Simulation summary

When Mn at the Σ5 (001) twist grain boundary in fcc Cu (one solute atom per 0.64 nm²) is calculated with RPBE (remark: the same calculation in r2SCAN missed its lab check), the lowest segregation energy, referenced to a substitutional site in bulk Cu (negative values favour segregation) is -0.15 eV.